We ran DFT (r2SCAN) on the 11 O atoms (those within 4 Å of the defect) at an O vacancy (charge 0; the missing O was bonded to 2 In and 1 Ga; nearest metals In at 1.3 Å, In at 1.9 Å, Ga at 2.6 Å, Zn at 3.1 Å and In at 3.9 Å) in amorphous indium gallium zinc oxide with an atomic ratio of In:Ga:Zn = 4:1:1 (remark: not checked against measurements; a learned potential made the glass) and found that its average initial-state O 1s core-level binding energy shift relative to the same atoms in the defect-free structure is 0.04 eV.
We ran DFT (r2SCAN) on the 12 O atoms (those within 4 Å of the defect) at an O vacancy holding one H (charge +1; as H on metal; the missing O was bonded to 1 In, 1 Ga and 2 Zn; nearest metals In at 2.0 Å, Zn at 2.1 Å, Zn at 2.3 Å, Ga at 2.5 Å and In at 3.6 Å) in amorphous In-Ga-Zn oxide (In:Ga:Zn = 3:2:1) (remark: not checked against measurements; a learned potential made the glass; includes a lasting rearrangement of the glass; without the cell's charged background, about 0.2 eV higher per unit of positive charge) and found that its average initial-state O 1s core-level binding energy shift relative to the same atoms in the defect-free structure is 0.10 eV.
When the 14 O atoms (those within 4 Å of the defect) at an O vacancy (charge +2; the missing O was bonded to 2 Ga and 2 Zn; nearest metals Ga at 2.2 Å, Ga at 2.4 Å, Zn at 2.5 Å, Zn at 2.8 Å and Ga at 3.4 Å) in amorphous Ga-Zn mixed oxide with a molar Ga-to-Zn ratio of 5:1 is calculated with DFT (r2SCAN) (remark: not checked against measurements; a learned potential made the glass; without the cell's charged background, about 0.2 eV higher per unit of positive charge), the average initial-state O 1s core-level binding energy shift relative to the same atoms in the defect-free structure is 0.46 eV.
When the 12 O atoms (those within 4 Å of the defect) at interstitial H (charge -1; as H on metal; nearest metals In at 1.9 Å, In at 2.0 Å, In at 2.6 Å, In at 3.2 Å and In at 3.5 Å) in amorphous In-Zn oxide (In:Zn = 1:1) is calculated with DFT (r2SCAN) (remark: not checked against measurements; a learned potential made the glass; usually not the lowest form at this charge; without the cell's charged background, about 0.2 eV higher per unit of positive charge), the average initial-state O 1s core-level binding energy shift relative to the same atoms in the defect-free structure is -0.18 eV.
We ran DFT (r2SCAN) on the 102 O atoms in amorphous indium gallium zinc oxide with an atomic ratio of In:Ga:Zn = 2:3:1 (pristine, quenched model 6) (remark: not checked against measurements; a learned potential made the glass) and found that its average initial-state chemical shift in O 1s binding energy for the 28 atoms coordinated to 1 In and 2 Ga, with respect to the mean over all oxygen atoms is -0.10 eV, its mean O 1s core-level binding-energy shift for the 5 sites with 1 In, 2 Ga and 1 Zn nearest neighbors (initial state, relative to the mean of all O sites) is 0.55 eV, its mean O 1s core-level binding-energy shift for the 7 sites with 1 In, 1 Ga and 1 Zn nearest neighbors (initial state, relative to the mean of all O sites) is -0.15 eV and its mean O 1s core-level binding-energy shift for the 5 sites with 1 In, 1 Ga and 2 Zn nearest neighbors (initial state, relative to the mean of all O sites) is 0.33 eV.
We ran DFT (r2SCAN) on the 11 O atoms (those within 4 Å of the defect) at an O vacancy holding one H (charge +1; as H on metal; the missing O was bonded to 4 Zn; nearest metals Zn at 1.8 Å, Zn at 1.9 Å, Zn at 2.6 Å, Zn at 2.7 Å and Zn at 3.1 Å) in amorphous Ga-Zn mixed oxide with a molar Ga-to-Zn ratio of 1:5 (remark: not checked against measurements; a learned potential made the glass; without the cell's charged background, about 0.2 eV higher per unit of positive charge) and found that its average initial-state O 1s core-level binding energy shift relative to the same atoms in the defect-free structure is 0.00 eV.
When the 13 O atoms (those within 4 Å of the defect) at an O vacancy holding one H (charge +1; as H on metal; the missing O was bonded to 3 Ga; nearest metals Ga at 1.6 Å, Ga at 2.8 Å, Ga at 2.9 Å, In at 3.1 Å and Ga at 3.5 Å) in amorphous In-Ga mixed oxide with a molar In-to-Ga ratio of 1:2 is calculated with DFT (r2SCAN) (remark: not checked against measurements; a learned potential made the glass; without the cell's charged background, about 0.2 eV higher per unit of positive charge), the average initial-state O 1s core-level binding energy shift relative to the same atoms in the defect-free structure is -0.02 eV.